SrRhF6 in R-3 | DFT (r2SCAN) (remark: the magnetic order is undecided) | largest local moment: 0.59 μB | saturation magnetic polarisation Js: 0.09 T | energetic preference for ferromagnetism over the lowest-lying alternative ordering: 0.2 meV per magnetic atom
trigonal GeSb4Te4 in P-3m1 | r²SCAN+D4 | formation enthalpy: -0.07 eV per atom